Computed values

aqueous [Mn(C2O4)(H2O)4]⁺, octahedral, quintet, ligand bound by 2 carboxyl O; ligand, in any protonation state: oxalate / B3LYP-D4/C-PCM with no outer waters / bond length from Mn to the ligand's carboxyl O: 1.896 Å / shortest bond length from Mn to water: 2.009 Å / longest bond length from Mn to water: 2.221 Å